crystal	space group	system	theory	remark	result
LaScHfPt2 intermetallic	I-4m2	-	PET-OMat-S (machine-learned potential)	-	elastic constant C44 16.14 GPa; Poisson's ratio (Hill average) 0.394
tetragonal MoSrO4	-	substitutional rhenium impurity at the strontium site (Re(Sr)), 1/4 substitution	r²SCAN	-	substitution energy 9.69 eV
TaFe2Ni9 intermetallic	P4/mmm	neutral vacancy on the nickel sublattice (V(Ni)) (site 1 of 4), 48-atom cell, chemical potentials of the pure elements	N12	doubtful: it includes the strain energy of another functional's geometry	formation energy 1.89 eV
aluminum nitride AlN	-	substitutional vanadium impurity at the aluminum site, 1/36 substitution	PET-OMat-S (machine-learned potential)	-	substitution energy 2.31 eV
SrPb2Te3	P-3m1	(11-20) surface, 11.5 Å film	HLE16	-	ionization potential 5.25 eV
Sc3AuO6	P-1	(100) surface, 12.7 Å film	r2SCAN+D3(BJ)	-	ionization potential 5.89 eV
strontium platinum silicide SrPtSi	P4/nmm	-	GGA-PBEsol	-	density of states within about 0.4 eV of the Fermi level 0.635 states/eV per atom
TaTi3Mo2Pt2 intermetallic	I4mm	-	GGA-PBEsol	-	longitudinal speed of sound in a polycrystal 4.947 km/s; transverse speed of sound in a polycrystal 2.253 km/s; elastic Debye temperature 303.0 K
Ru4Ir4Ni	I4/mmm	(110) surface, 11.3 Å film	r2SCAN+rVV10	-	work function 5.40 eV
In4N2PAs	P3m1	-	HISS	-	density of states within about 0.4 eV of the Fermi level 0.060 states/eV per atom
inverse Heusler AlCoFe2	-	substitutional gallium impurity at the aluminum site (Ga(Al)), 1/8 substitution	r²SCAN	-	density of states within about 0.4 eV of the Fermi level 0.759 states/eV per atom; spin polarisation near the Fermi level -54.41 %; net spin moment of the cell 49.65 μB; largest spin moment on one atom 2.778 μB
Co3Cu4	R3	-	v2-sregTM	-	theoretical band gap 0.00 eV